First-principles data

Formula	Symmetry	Case	Method	Remark	Surface energy σ [J/m^2]	observed
HfTiO4	P21212	(010) surface, 10.2 Å film	PBEsol	-	1.3	-
ordered Zr0.5Ti0.5Si (100) surface	Pmn2_1	3.7 Å thick	PBEsol	doubtful: it includes the strain energy of another functional's geometry	2.1	-
CuSe2	Pnnm	(010) surface, 15.6 Å film	PBE	-	0.1	-
KAlF4 (potassium tetrafluoroaluminate)	I-4m2	(100) face, 11.0 Å thick	PBE	-	0.2	-
ordered AlP0.5Sb0.5 (11-20) surface	R3m	10.3 Å thick	PBE	doubtful: it includes the strain energy of another functional's geometry	0.6	-
TaHfN2 (11-20) surface	P-6m2	7.5 Å thick	PBEsol	-	2.8	-
rhombohedral sodium niobate (11-20) surface	R3c	8.2 Å thick	PBEsol	-	1.1	-
rutile molybdenum dioxide (001) surface	P4_2/mnm	8.0 Å thick	CHGNet 0.3.0 (machine-learned potential)	-	1.1	-
monoclinic zirconia (001) surface	-	10.4 Å thick	SevenNet-0 (machine-learned potential)	-	1.2	ZrO2 (monoclinic, P21/c): mean surface energy 3.4 J/m² (surface enthalpy, anhydrous surface, averaged over facets, calorimetry on nanoparticles)
ZnCd2S2Se (100) surface	I-4m2	8.1 Å thick	r2SCAN	-	0.4	-
CaB6 (calcium hexaboride)	Pm-3m	(110) face, 5.9 Å thick	PBEsol	doubtful: it includes the strain energy of another functional's geometry	3.0	-
α-quartz germanium dioxide (0001) surface	P3_121	9.4 Å thick	r2SCAN	doubtful: it includes the strain energy of another functional's geometry	1.3	-
AlAgAu (11-20) surface	R3m	5.9 Å thick	r2SCAN+rVV10	doubtful: it includes the strain energy of another functional's geometry	1.2	-
CaCl2 (calcium chloride)	Fm-3m	(111) face, 15.3 Å thick	SCAN	doubtful: it includes the strain energy of another functional's geometry	0.2	-
Cu3AgO2 (0001) surface	R-3m	12.5 Å thick	MACE-MPA-0 (machine-learned potential)	-	0.3	-
ZB gallium arsenide (110) surface	-	6.0 Å thick	RPBE	doubtful: it includes the strain energy of another functional's geometry	0.5	surface energy 0.86 J/m² (zinc-blende, (110) face)
ordered In0.6Al0.4P (100) surface	I-4m2	4.0 Å thick	PET-OMAD-S (machine-learned potential)	-	0.7	-
B3SbAs2	Imm2	(010) surface, 10.5 Å film	PBEsol	-	1.7	-
CuCo2 (001) surface	P2/m	6.2 Å thick	PET-OMat-S (machine-learned potential)	-	1.7	-
L10 GaMn (110) surface	P4/mmm	9.6 Å thick	LDA	doubtful: it includes the strain energy of another functional's geometry	2.0	-
BiNbO4	P2/c	(010) surface, 11.5 Å film	PBE	-	0.4	-
B3 aluminum arsenide (110) surface	-	10.1 Å thick	PBE	-	0.7	-
NbP (niobium phosphide)	I4_1md	(110) face, 10.6 Å thick	PBEsol	-	2.5	-
zinc-blende aluminum nitride (110) surface	-	15.5 Å thick	r2SCAN	-	2.5	-
Ga2Al2SbAs3	R3m	(11-20) surface, 10.4 Å film	PET-OMat-S (machine-learned potential)	-	0.5	-
Ga3LiNa2S3Se3 (10-10) surface	P31m	11.1 Å thick	PBE	doubtful: the cells may differ in a second way, such as a distortion that only some of them made, so their differences needn't come from the stated change	-0.2	-
ZrHfCN (11-20) surface	P3m1	4.8 Å thick	PET-MAD-S 1.6 (machine-learned potential)	-	3.0	-
TiVGe2 (100) surface	Immm	7.1 Å thick	PBE	-	1.7	-
Mg5Se2Te3	C2/m	(100) surface, 9.2 Å film	PBE	-	0.3	-
WNb2CN2 (11-20) surface	P3m1	5.9 Å thick	PBE	-	3.0	-
C2Si (11-20) surface	P3m1	5.9 Å thick	PET-MAD-S 1.6 (machine-learned potential)	-	1.6	-
B2 IrY (110) surface	Pm-3m	14.3 Å thick	SevenNet-0 (machine-learned potential)	-	1.1	-